{"formula": "CsInBiH", "sg": "P3m1", "xc": "WC", "remark": "doubtful: it includes the strain energy of another functional's geometry", "formation energy [eV per atom]": -0.25}
{"formula": "MgHg2Zn2S5", "sg": "R3m", "case": "neutral S vacancy (site 1 of 5), 30-atom cell", "xc": "HSE06", "mean outward shift of the defect site's first shell of neighbours [Å]": 0.008, "largest shift of a host atom [Å]": 1.316}
{"formula": "ZrHf3S7Te", "sg": "P3m1", "case": "Y substituting for Zr (YZr), 1 of 4 replaced", "xc": "r2SCAN+D3(BJ)", "substitution energy [eV]": -0.32}
{"formula": "Ni5Pt6P", "sg": "Immm", "xc": "r²SCAN", "density of states within about 0.4 eV of the Fermi level [states/eV per atom]": 0.948, "spin polarisation near the Fermi level [%]": -61.77, "largest spin moment on one atom [μB]": 0.937}
{"formula": "BiHfTe", "sg": "R-3m", "case": "2D slab, number of layers: 3", "xc": "r2SCAN+D3(BJ)", "cleavage energy [J/m²]": 0.44}
{"formula": "Cd2RbK3Cl4Br4", "sg": "Amm2", "xc": "PBEsol", "remark": "doubtful: the cell and its end members may not have kept one structure", "energy of mixing from Rb2CdCl2Br2 and K2CdCl2Br2 in the I4/mmm structure [meV/atom]": 0.655}
{"formula": "MoTi5Si4", "sg": "P4/m", "xc": "PBEsol", "calculated band gap [eV]": 0.00}
{"formula": "Sc2YTe4", "case": "film, in (001) orientation,, thickness: approx. 13 Å, indexing: ordered cell", "xc": "v2-sregTM", "work function [eV]": 4.79}
{"formula": "MoWTe4", "sg": "P-6m2", "case": "Se substituting for Te (SeTe) (next to 3 Mo), 1 of 16 replaced", "xc": "rev-vdW-DF2", "calculated widest gap near the Fermi level [eV]": 0.735, "calculated gap between filled and empty levels [eV]": 0.735}
{"formula": "Mg2BaSb2", "sg": "I4/mmm", "xc": "r²SCAN", "lattice constant a [Å]": 4.573, "lattice constant c [Å]": 14.81}
{"formula": "B3 aluminum antimonide", "case": "substitutional Bi on the Al site, 1 in 27", "xc": "HSE06", "remark": "doubtful", "substitution energy [eV]": 1.82}
{"formula": "AlZnZr2", "sg": "I4/mmm", "case": "(100) surface plane, 10.7 Å thick film", "xc": "HISS", "work function [eV]": 3.96}